Calculated properties

ordered Ge0.25Si0.75 (P2/m); PET-OMAD-S (machine-learned potential); min. optical phonon freq. at Γ (imag. as negative): 68.19 cm-1
Cs2Mg2SbBi (P4mm); PET-OMat-S (machine-learned potential); min. optical phonon freq. at Γ (imag. as negative): 48.99 cm-1
ordered Si0.5Ge0.5 (Pmna), -1% biaxial strain in the (001) plane; GFN1-xTB (tight binding); min. optical phonon freq. at Γ (imag. as negative): 63.74 cm-1
Ge2Sb2Se2Te3 (Cm); SevenNet-l3i5 (machine-learned potential); min. optical phonon freq. at Γ (imag. as negative): -102.3 cm-1
ordered Mg0.5Zn0.5Te (P-4m2); PET-MAD-S 1.6 (machine-learned potential); min. optical phonon freq. at Γ (imag. as negative): 59.30 cm-1
thallium iodide, ultrathin sheet; LDA; min. optical phonon freq. at Γ (imag. as negative): 19.95 cm-1
magnesium phosphide (P-3m1); r²SCAN; min. optical phonon freq. at Γ (imag. as negative): 149.3 cm-1
ReMoS4, ultrathin sheet, +1% uniaxial strain along a shortest lattice vector, other dimensions held; MACE-MPA-0 (machine-learned potential); min. optical phonon freq. at Γ (imag. as negative): 122.8 cm-1
Zn2HfBa (P4/mmm), -1% uniaxial strain along [110]; SevenNet-l3i5 (machine-learned potential) (remark: doubtful: it relaxed to a cell whose proportions differ from the given one's by over 8%); min. optical phonon freq. at Γ (imag. as negative): 62.15 cm-1
ZnMg2O3 (P-3m1), -1.2% uniaxial strain along [0001]; PBE; min. optical phonon freq. at Γ (imag. as negative): 135.8 cm-1; relative permittivity εr (electronic contribution, averaged over directions): 3.728; n∞ (orientational average): 1.931; birefringence (ne − no): -0.026
MoZrTi2Si4 (Pmm2); PET-OMat-S (machine-learned potential); min. optical phonon freq. at Γ (imag. as negative): 44.21 cm-1
HfPtS4 (P2/m), +0.8% biaxial strain in the (100) plane; PBE+D3(BJ); min. optical phonon freq. at Γ (imag. as negative): -81.69 cm-1